α-cristobalite SiO2(101) surface with 4.9 single silanols/nm², etch step (*O)3Si(CH3) + Cl(g) → (*O)3Si(CH2•) + HCl(g) (Cl• taking H), 1.63 nm² surface cell / RPBE//r²SCAN+rVV10 (remark: not checked against measurements; the product is barely a minimum) / desorption energy of the gas-phase product: 0.05 eV